Computed values

Q: What does LAK on r2SCAN geometries give for a Ga atom (bonded to 5 O at 1.87 to 2.07 Å) in Ga-Zn-O in the amorphous phase (Ga:Zn at. ratio 5:1) (pristine, quenched model 4) (remark: such values missed their lab check; a learned potential made the glass)?
A: The quadrupole interaction constant C_Q of the ⁷¹Ga nucleus is -20.8 MHz.